Calculated properties

With PET-OMAD-S (machine-learned potential), we obtain for Ag4Hg2S3SeSn2Te4 in Cm a bulk elastic modulus of 46 GPa. Calculations on NbCo3Al2 in P4/mmm with PBEsol yield a bulk elastic modulus of 206 GPa. Calculations on O2SrZn in P3121 with rigid-ion Morse (force field) yield a bulk elastic modulus of 86 GPa. With EAM (force field), we obtain for AgAuCuPd in P4mm (remark: doubtful: it relaxed to a cell whose proportions differ from the given one's by over 8%) a bulk elastic modulus of 141 GPa. Calculations on Ca2SiGeO6 in Fm-3m with MACE-MPA-0 (machine-learned potential) yield a bulk elastic modulus of 179 GPa. With optB88-vdW, we obtain for Ba2O6SnTi in Fm-3m a bulk elastic modulus of 147 GPa. With PET-OMAD-S (machine-learned potential), we obtain for Pt4V in I4/m a bulk elastic modulus of 276 GPa. Calculations on BSe3Y4 in Cmmm with PET-OMat-S (machine-learned potential) yield a bulk elastic modulus of 74 GPa. Calculations on InNTi3 in C2/m with PBEsol yield a bulk elastic modulus of 143 GPa. With PET-MAD-S 1.6 (machine-learned potential), we obtain for Sb2SiZr6 in P-62m a bulk elastic modulus of 105 GPa. Calculations on HfTiSi2 in C2 with r2SCAN yield a bulk elastic modulus of 156 GPa. With SevenNet-l3i5 (machine-learned potential), we obtain for AlCu2Ta in P4mm a bulk elastic modulus of 148 GPa.